## SnCdN2 in P-4m2, No. 115, in the unit cell of ZnSnN2
GGA-PBE results
remark: doubtful
elastic constant C44: 46.12 GPa
Poisson's ratio (Hill average): 0.433
longitudinal speed of sound in a polycrystal: 5.805 km/s
transverse speed of sound in a polycrystal: 1.996 km/s
elastic Debye temperature: 280.9 K